DFT results

beta-TiAl2O5, +1.5% biaxial strain in the (100) plane
functional: DD-r2SCANH
theoretical E_gap: 6.0 eV

Cd2InTlF4Cl2 (I4mm), at 4 GPa
functional: evGW0@PBEsol
theoretical E_gap: 3.5 eV